formula, space group, functional, result
Sr2CdP2, Cmc21, DD-r2SCANH with spin-orbit coupling, lowest direct band-to-band transition energy minus band gap in DD-r2SCANH 0.00 eV
Sr3Ni2O5Cl2, I4/mmm, "r2SCAN linear response, Monte Carlo", antiferromagnetic ordering temperature T_N from linear-response exchange parameters 123 K